First-principles data

Zr6AgGa (Pm-3) by DFT-r2SCAN => volume 21.0 Å³ per atom
HfPtNi2 (P4/mmm) by SevenNet-0 (machine-learned potential) => elastic constant C44 63.43 GPa, Poisson's ratio (Hill average) 0.349, longitudinal speed of sound in a polycrystal 4.246 km/s, transverse speed of sound in a polycrystal 2.046 km/s, elastic Debye temperature 282.6 K
tetragonal KMg₄SbBi₂ (P4/mmm) by DFT-r2SCAN => computed smallest direct gap 1.147 eV
tetragonal ZnVSc₂ (P4/mmm), same cell size and shape as Sc₂NbZn by DFT-r2SCAN => density of states within about 0.2 eV of the Fermi level 1.054 states/eV per atom